{"compound": "Pr-substituted m-phase HfO₂ (P21/c) with a Pr cation fraction of 6.25% and a compensating O-vacancy fraction of 1.56%", "system": "stress-free, one quasi-random Hf30Pr2O63 cell", "method": "r²SCAN+rVV10", "Bader charge of Pr (average) [e]": 2.21, "Bader charge of Hf (average) [e]": 2.72, "Bader charge of O (average) [e]": -1.36}